DFT results

At the PBE level, Ta2O5 (Pbam) (remark: doubtful: it includes the strain energy of another functional's geometry) shows a formation energy of -2.74 eV atom⁻¹. In experiments on Ta2O5 (β, orthorhombic), the formation enthalpy is -2047.3 kJ/mol.